MACE-MPA-0 (machine-learned potential) predicts that CdTiN2 in I-42d (on the lattice of ZnTiN2) has a stiffness matrix element C11 of 242.6 GPa, a stiffness matrix element C12 of 255.0 GPa, a stiffness matrix element C13 of 252.7 GPa, a stiffness matrix element C33 of 305.9 GPa and a stiffness matrix element C44 of 51.99 GPa.
r2SCAN meta-GGA gives V2PdLi in P4/mmm, no. 123 (remark: doubtful: the cell is unstable against strain in DFT) a stiffness matrix element C11 of 120.9 GPa, a stiffness matrix element C12 of 187.8 GPa, a stiffness matrix element C13 of 103.3 GPa, a stiffness matrix element C33 of 211.3 GPa and a stiffness matrix element C44 of 65.16 GPa.
DFT (PBEsol) gives BaInAlF6 in P312, no. 149 (remark: doubtful: the cell is unstable against strain in DFT) a stiffness matrix element C11 of 48.00 GPa, a stiffness matrix element C12 of 70.00 GPa, a stiffness matrix element C13 of 15.01 GPa, a stiffness matrix element C33 of 19.29 GPa and a stiffness matrix element C44 of 3.89 GPa.
EAM (force field) gives MoAl2 in I4/mmm, no. 139 (lattice fixed to that of CoAl2) (remark: doubtful: it relaxed to a cell whose proportions differ from the given one's by over 8%) a stiffness matrix element C11 of 139.3 GPa, a stiffness matrix element C12 of 142.8 GPa, a stiffness matrix element C13 of 124.5 GPa, a stiffness matrix element C33 of 236.4 GPa and a stiffness matrix element C44 of 44.90 GPa.
DFT-LDA gives PbNbF6 in Fm-3m, no. 225 a stiffness matrix element C11 of 168.4 GPa, a stiffness matrix element C12 of 15.36 GPa and a stiffness matrix element C44 of -3.51 GPa.
MACE-MPA-0 (machine-learned potential) gives Ag4In3 in I4mm, no. 107 (remark: doubtful: it relaxed to a cell whose proportions differ from the given one's by over 8%) a stiffness matrix element C11 of 51.02 GPa, a stiffness matrix element C12 of 50.73 GPa, a stiffness matrix element C13 of 49.58 GPa, a stiffness matrix element C33 of 53.10 GPa and a stiffness matrix element C44 of -14.44 GPa.
DFT (PBEsol) predicts that La2TiZnTa2O2 in P-4m2, no. 115 (remark: doubtful: the cell is unstable against strain in DFT) has a stiffness matrix element C11 of 67.48 GPa, a stiffness matrix element C12 of 88.73 GPa, a stiffness matrix element C13 of 51.53 GPa, a stiffness matrix element C33 of 78.35 GPa and a stiffness matrix element C44 of 21.78 GPa.
PET-OMat-S (machine-learned potential) predicts that Hf2InGe in P4/mmm has a stiffness matrix element C11 of 169.2 GPa, a stiffness matrix element C12 of 56.97 GPa, a stiffness matrix element C13 of 70.79 GPa, a stiffness matrix element C33 of 142.8 GPa and a stiffness matrix element C44 of 41.98 GPa.
PET-OMAD-S (machine-learned potential) predicts that NaIn2LaP2 in P-3m1 has a stiffness matrix element C11 of 57.57 GPa, a stiffness matrix element C12 of 69.43 GPa, a stiffness matrix element C13 of 30.63 GPa, a stiffness matrix element C33 of 85.69 GPa and a stiffness matrix element C44 of 15.96 GPa.
MACE-MPA-0 (machine-learned potential) gives tantalum (Ta) in Fm-3m, no. 225 (remark: doubtful: the cell is unstable against strain in DFT) a stiffness matrix element C11 of 85.89 GPa, a stiffness matrix element C12 of 230.7 GPa and a stiffness matrix element C44 of -9.11 GPa.
r2SCAN meta-GGA gives Au2Pb in Fm-3m, no. 225 (remark: doubtful: the cell is unstable against strain in DFT) a stiffness matrix element C11 of 43.15 GPa, a stiffness matrix element C12 of 67.19 GPa and a stiffness matrix element C44 of -27.50 GPa.
r2SCAN meta-GGA gives TiIr2Al in Fm-3m, no. 225 (remark: doubtful: the cell is unstable against strain in DFT) a stiffness matrix element C11 of 20.94 GPa, a stiffness matrix element C12 of 353.8 GPa and a stiffness matrix element C44 of 114.9 GPa.
MACE-MPA-0 (machine-learned potential) predicts that CaZrN2O8 in P-3, no. 147 has a stiffness matrix element C11 of 50.53 GPa, a stiffness matrix element C12 of 84.63 GPa, a stiffness matrix element C13 of 44.43 GPa, a stiffness matrix element C33 of 93.04 GPa and a stiffness matrix element C44 of -26.42 GPa.
SevenNet-l3i5 (machine-learned potential) predicts that InMnAu2 in Fm-3m, no. 225 (lattice fixed to that of MgMnAu2) has a stiffness matrix element C11 of 134.7 GPa, a stiffness matrix element C12 of 139.6 GPa and a stiffness matrix element C44 of 26.43 GPa.
HSE06 hybrid DFT predicts that MgSn3C4N8 in R-3m, no. 166 (lattice fixed to that of MgZn3C4N8) has a stiffness matrix element C11 of 137.1 GPa, a stiffness matrix element C12 of 163.4 GPa, a stiffness matrix element C13 of 233.1 GPa, a stiffness matrix element C33 of 456.6 GPa and a stiffness matrix element C44 of -23.47 GPa.
PET-MAD-S 1.6 (machine-learned potential) predicts that Zn3PdGa2Al3 in P-62m, no. 189 (remark: doubtful: the cell is unstable against strain in DFT) has a stiffness matrix element C11 of 106.2 GPa, a stiffness matrix element C12 of 107.1 GPa, a stiffness matrix element C13 of 70.35 GPa, a stiffness matrix element C33 of 84.82 GPa and a stiffness matrix element C44 of -11.45 GPa.
EAM (force field) predicts that Ta3MoCo3Al in P-6m2, no. 187 (remark: doubtful: it relaxed to a cell whose proportions differ from the given one's by over 8%) has a stiffness matrix element C11 of 132.9 GPa, a stiffness matrix element C12 of 181.5 GPa, a stiffness matrix element C13 of 70.37 GPa, a stiffness matrix element C33 of 221.6 GPa and a stiffness matrix element C44 of 25.64 GPa.
SevenNet-l3i5 (machine-learned potential) gives Ti3Cu5 in P4/mmm, no. 123 a stiffness matrix element C11 of 138.0 GPa, a stiffness matrix element C12 of 141.2 GPa, a stiffness matrix element C13 of 116.3 GPa, a stiffness matrix element C33 of 195.9 GPa and a stiffness matrix element C44 of 53.75 GPa.
PET-OMat-S (machine-learned potential) gives SrCrS2 in P4/nmm, no. 129 a stiffness matrix element C11 of 21.46 GPa, a stiffness matrix element C12 of 123.0 GPa, a stiffness matrix element C13 of 29.17 GPa, a stiffness matrix element C33 of 88.86 GPa and a stiffness matrix element C44 of 9.52 GPa.
SevenNet-l3i5 (machine-learned potential) predicts that La3O in P6322, no. 182 has a stiffness matrix element C11 of 33.65 GPa, a stiffness matrix element C12 of 54.70 GPa, a stiffness matrix element C13 of 28.83 GPa, a stiffness matrix element C33 of 47.66 GPa and a stiffness matrix element C44 of 14.71 GPa.
CHGNet 0.3.0 (machine-learned potential) gives CuVF6 in R-3, no. 148 a stiffness matrix element C11 of -9.58 GPa, a stiffness matrix element C12 of -12.57 GPa, a stiffness matrix element C13 of -4.16 GPa, a stiffness matrix element C33 of 30.51 GPa and a stiffness matrix element C44 of -20.36 GPa.
DFT (PBEsol) gives MnPt2Sn in Fm-3m, no. 225 (remark: doubtful: the cell is unstable against strain in DFT) a stiffness matrix element C11 of 164.2 GPa, a stiffness matrix element C12 of 189.1 GPa and a stiffness matrix element C44 of 67.66 GPa.
DFT (PBEsol) gives In2O2Te in I4/mmm, no. 139 (remark: doubtful: the cell is unstable against strain in DFT) a stiffness matrix element C11 of 132.3 GPa, a stiffness matrix element C12 of 112.6 GPa, a stiffness matrix element C13 of 41.90 GPa, a stiffness matrix element C33 of 100.9 GPa and a stiffness matrix element C44 of -28.11 GPa.
PET-OMat-S+D3(BJ) (machine-learned potential) gives CuScSeTe in R3m a stiffness matrix element C11 of 84.70 GPa, a stiffness matrix element C12 of 63.88 GPa, a stiffness matrix element C13 of 44.19 GPa, a stiffness matrix element C33 of 57.11 GPa and a stiffness matrix element C44 of -2.17 GPa.